DFT results

When Hg2Zn2Cd2S3Se3 in Cm is calculated with SOGGA11-X (remark: doubtful: it includes the strain energy of another functional's geometry), the energy of mixing from Cd2Hg4S3Se3 and Cd2Zn4S3Se3 in the Cm structure is 12.60 meV/atom.